DFT results

When Zn and Mo co-doped wurtzite AlN (12.5% and 4.17% of cation sites, respectively) (fully relaxed, single Al40Zn6Mo2N48 SQS, single domain) is calculated with r2SCAN+rVV10 (remark: not checked against measurements; the gap is narrow, which makes responses unsure), the C11 is 363 GPa, the C12 is 138 GPa, the C13 is 109 GPa, the C33 is 324 GPa and the C44 is 103 GPa.
When a Ga atom (bonded to 5 O; to 4 O without the defect; 3.87 Å from the defect) at interstitial H (charge -1; as H on metal; nearest metals In at 1.8 Å, In at 1.9 Å, Ga at 2.8 Å, Ga at 3.0 Å and Ga at 3.7 Å) in amorphous In-Ga oxide (In:Ga = 3:1) is calculated with HSE06 on r2SCAN geometries (remark: such values missed their lab check; a learned potential made the glass; usually not the lowest form at this charge), the ⁷¹Ga quadrupolar coupling constant C_Q is -18.2 MHz.
When a vacancy–As defect pair (V_N–As_N) in wurtzite gallium nitride (charge +1, atom: Ga with 2 N at 1.96 Å, 1 As at 2.28 Å and 1 Ga at 2.69 Å, 1.7 Å from the defect) is calculated with DFT (r2SCAN), the ground-state q_Bader(Ga) is 0.87 e and the Ga Bader charge variation ΔQ with respect to the perfect lattice is -0.74 e.
We ran r2SCAN+rVV10 on an unsupported ultrathin film of rutile-phase SnO2 (P42/mnm) consisting of 4 cation planes parallel to (110) (2×1 cell, with 2 × (O replaced by 2 F) on each face per 43 Å² cell) (remark: not checked against measurements) and found that its in-plane surface stress τ in the direction of the 6.40 Å cell vector (positive in tension) is -0.77 N/m, its surface stress perpendicular to the 6.40 Å cell edge (tensile positive) is 1.85 N/m and its absolute in-plane shear surface stress parallel to the 6.40 Å cell edge is 0.00 N/m.
We ran scalar-relativistic CCSD(T) on an isolated pair of neutral Co and As atoms (lowest electronic state found, relative to the separate atoms) (remark: not checked against measurements) and found that its energy relative to the separated atoms at R = 1.4 Å is 12.50 eV, its energy relative to the separated atoms at R = 1.5 Å is 6.841 eV, its energy relative to the separated atoms at R = 1.6 Å is 3.342 eV, its energy relative to the separated atoms at R = 1.8 Å is 0.058 eV and its energy relative to the separated atoms at R = 2 Å is -1.219 eV.
When Pd at the Si position (Pd_Si) in alpha-silicon nitride (6c site, 4-fold coordinated by nitrogen, average site–N distance 1.74 Å) is calculated with DD-RSH-CAM, the Pd–N nearest-neighbour bond length for charge -4 is 2.06 Å and the distance of the Pd atom from the lattice site, charge -4 is 0.72 Å.
When a native In interstitial (In_i) in ZB indium phosphide (q = +1) is calculated with DFT (r2SCAN), the net atomic charge from Bader analysis for one In atom 0.0 Å from the center of the defect is 0.41 e, the average Bader charge of 4 P atoms 2.7 Å from the defect center is -0.84 e, the average Bader charge of 6 In atoms 3.1 Å from the defect center is 0.81 e and the average Bader charge of 5 P atoms 4.9 Å from the defect center is -0.81 e.
We ran rev-vdW-DF2 on r2SCAN+rVV10 geometries on the reaction Si-N + HBr → Si-Br + H-N of one molecule with one Si-N bond in amorphous SiN:H network in which H makes up 20% of the atoms (Si44N62H26 cell) (at one 1.79 Å bond picked for a low transition state, with the attacked Si bonded to 1 H and 3 N, and the leaving N to 1 H and 2 Si at angles of 119° and 126° to the bond) (remark: the same calculation in r2SCAN+rVV10 missed its lab check on reaction energies; the glass is a bond-switching model; the molecule falls apart with no barrier; the attacked bond doesn't fully break; includes a lasting rearrangement of the glass) and found that its reaction energy relative to the gas-phase molecule and the pristine glass (negative = exothermic) is -0.59 eV.
We ran HSE06 on r2SCAN+rVV10 geometries on a free-standing (010) slab of nonpolar orthorhombic (Pbcn) Hf0.5Zr0.5O2 with 4 cation layers (4.9 x 5.7 x 5.2 Å reference cell for hkl, interleaved Hf and Zr planes, uncovered surfaces) (remark: this method missed its lab check; the k-mesh can miss a band edge) and found that its ionisation potential from the bulk valence band maximum at the higher-vacuum-level face is 8.72 eV and its IP (bulk VBM, lower-vacuum-level side) is 8.55 eV.
When trivalent Si center back-bonded to two Si atoms and one O atom near the Si(001)/HfO2 interface (0.4 Å into the Si from interface 1, the upper (001) face of Si against HfO2, total charge 0, reaction: Si• + H2 → Si-H + H) is calculated with r2SCAN+rVV10 + transition-state theory with a kT/h prefactor (remark: one path at one site in one model; the released atom ends up bonded, not free; the same calculation in HSE06 missed its lab check), the base-10 logarithm of the zero-point-corrected forward rate in s⁻¹ at 125 °C is 5.6 and the base-10 logarithm of the zero-point-corrected forward rate in s⁻¹ at 400 °C is 8.8.
We ran ωB97M-V/SMD//B3LYP-D4 on Ge–Si bond oxidation in Ge(GeH3)2(OH)-SiH3 (SiGe model cluster) by aqueous HO2⁻ (with 3 extra water molecules treated explicitly, 1 mol L⁻¹ etchant, oxidation via a multistep mechanism) (remark: this method missed its lab check) and found that its electronic energy of the pre-reaction complex with respect to the separated reactants is -47.1 kJ/mol, its electronic energy of the first transition state (Si-O bond formation) relative to the separated reactants is -37.4 kJ/mol, its electronic energy of the first intermediate relative to the separated reactants (with the bond whole) is -61.6 kJ/mol, its electronic energy of the second intermediate relative to the separated reactants (with the bond broken and nothing in its place) is -70.3 kJ/mol, its electronic energy of the third transition state relative to the separated reactants (Ge-O forms and O-O breaks) is -38.8 kJ/mol and its electronic energy of the product complex relative to the isolated reactants is -510.6 kJ/mol.
We ran ωB97X-D3(BJ) on the gas-phase oxidative addition Pt(CH3)2(cod) + H2 → PtH2(CH3)2(cod) (cod: 1,5-cyclooctadiene) and found that its S(TS) − S(separated reactants) at 298 K and 1 bar on the singlet spin surface is -127.7 J/(mol K) and its vibrational zero-point component of Δ‡H on the singlet PES referenced to the separated reactants is 15.0 kJ/mol.
When interstitial B in α-quartz SiO2 [P3221] (charge +1, C1 symmetry, local vibrational mode: the highest of 3) is calculated with HSE06 at r2SCAN's lattice (remark: its lab check passed, but had no case like this; the structure may be metastable in r2SCAN), the wave number within the harmonic approximation is 1620 cm⁻¹.
When the gas-phase dissociative electron attachment e⁻ + InMe2(vinyl) → InMe(vinyl) + CH3⁻ is calculated with B2GP-PLYP-D3(BJ)//ωB97X-D3(BJ) (remark: not checked against measurements), the minimum energy thermochemically required for the reaction at 0 K is 2.70 eV.
When the gas-phase dissociative ionization e⁻ + Se(NH2)(NEtMe) → Se(NEtMe) + NH2⁺ + 2 e⁻ is calculated with r2SCAN-D4//ωB97X-D3(BJ) (remark: not checked against measurements), the minimum energy thermochemically required for the reaction at 0 K is 13.07 eV.
When ZrO2 + 6.25 at.% Sc (cation basis), orthorhombic Pbca, antipolar, with 1.56% of O sites empty to balance the dopant charge (coherent with the (001) plane of the polar phase at 0% biaxial strain, in its own most stable orientation, one SQS supercell (Zr30Sc2O63)) is calculated with r2SCAN+rVV10 (remark: not checked against measurements), the calculated energy gap (counting any defect levels) is 3.8 eV.